Computed values

Compound; Space group; Functional; Remark; Result; experimental value
tetragonal Th3Sb2Te; P4/mmm; r²SCAN; -; magnetic moment 0.09 μB/atom; -
monoclinic soda ash; C2; r²SCAN; -; "ρ_calc 2.61 g/cm³; cohesive energy per atom 4.92 eV/atom"; Na2CO3 (C2/m): density 2.53 g/cm³ (printed as specific gravity), cohesive energy 2809.5 kJ/mol (enthalpy of atomisation at 298 K)
orthorhombic Ti2SnSb3; Fmm2; r²SCAN; -; "fraction of incident solar radiation absorbed by a flat surface 44 %; localized surface plasmon resonance quality factor −ε1/ε2 at 633 nm 0.00; 633 nm reflectivity 54 %; luminous transmittance in daylight (10 nm film) 17 %"; -
NdS; Fm-3m; r²SCAN; 4f levels left out; calculated electronic band gap 0.00 eV; band gap 0 eV (NaCl type, a metal, no gap)
chalcopyrite cadmium germanium phosphide; I-42d; r2SCAN+rVV10; -; low-frequency dielectric constant 13.0; static permittivity 12.02 (chalcopyrite)
Ca2BiH2; I4/mmm; GGA-PBEsol; -; volume 19.0 Å³ per atom; -
Ba2PdHg; Amm2; isotropic Eliashberg theory in PBEsol; -; Tc (isotropic Migdal–Eliashberg) 0.3 K; -
TlPb2BiTe4; C2/m; r2SCAN+rVV10; -; "frequency of the lowest-lying optical mode 35 cm^-1; ω_max(Γ) with LO–TO splitting 121 cm^-1"; -
tetragonal ThSbSe; P4/nmm; r²SCAN; -; "r2SCAN plasma frequency 4.47 eV; r2SCAN resistivity of a square wire of width 8 nm at 300 K 32.4 μΩ·cm; Ziman resistivity ρe-ph at T = 77 K (r²SCAN) 4.11 μΩ·cm; r2SCAN relative temperature coefficient of the electron-phonon resistivity, d(ln ρ)/dT, at 300 K 0.35 % per K; Drude momentum relaxation time at T = 300 K calculated with r²SCAN 11.6 fs; electrical resistivity anisotropy ratio (max/min) 18.28"; -
rhombohedral ordered Hg0.5Zn0.5Te; R3m; r²SCAN; -; high-frequency dielectric constant 10.65; -
cubic Mg3AsCl3; Pm-3m; r2SCAN+rVV10; -; volume 20.8 Å³ per atom; -
cubic BZO; Pm-3m; r2SCAN+rVV10; -; "ρ_calc 6.23 g/cm³; formation energy with respect to competing phases -54 meV per atom; cohesive energy per atom 7.02 eV/atom"; density 6.26 g/cm³ (cubic, theoretical (X-ray) density)